[HSE06] Cu3PY (I4mm, no. 107): lowest optical phonon at the zone centre (negative if imaginary) = 122.0 cm⁻¹
[PBEsol] HgPb3SeTe3 (Amm2, no. 38): lowest optical phonon at the zone centre (negative if imaginary) = 24.24 cm⁻¹
[HSE06] Cd3Se2Te (Imm2, no. 44): lowest optical phonon at the zone centre (negative if imaginary) = 40.88 cm⁻¹
[SevenNet-0 (machine-learned potential)] CaH4Pt (Immm, no. 71) (remark: doubtful: it relaxed to a cell whose proportions differ from the given one's by over 8%): lowest optical phonon at the zone centre (negative if imaginary) = -260.5 cm⁻¹
[PBEsol] Al2CuPt3 (P3m1, no. 156): lowest optical phonon at the zone centre (negative if imaginary) = 34.39 cm⁻¹
[PET-OMat-S (machine-learned potential)] ordered In0.5Ga0.5As0.75Sb0.25 (P3m1, no. 156): lowest optical phonon at the zone centre (negative if imaginary) = 31.45 cm⁻¹
[PBEsol] nickel(II) telluride (NiTe) (R3m, no. 160), keeping the PdTe lattice: lowest optical phonon at the zone centre (negative if imaginary) = 68.79 cm⁻¹
[r2SCAN+D3(BJ)] Hf2S6Ti (P-3m1, no. 164): lowest optical phonon at the zone centre (negative if imaginary) = 20.57 cm⁻¹